Calculated properties

| Formula | Case | Method | Remark | (+/2+) thermodynamic transition level below the conduction band edge [eV] | (0/+) thermodynamic transition level below the conduction band edge [eV] | (+/2+) thermodynamic transition level above the valence band edge [eV] | (0/+) thermodynamic transition level above the valence band edge [eV] |
|---|---|---|---|---|---|---|---|
| self-trapped holes (a peroxide at charge +2) in amorphous InGaZnO4 (cooled at 270 K/ps) | on atoms within a few Å of an O site at the top of the valence band, originally bonded to Ga at 1.86 Å, Zn at 1.93 Å, In at 2.09 Å | HISS | a learned potential made the glass; not checked against measurements, and a related check on crystals missed; a single hole may be bound too weakly; one site in one model | 1.86 | 2.73 | 1.71 | 0.84 |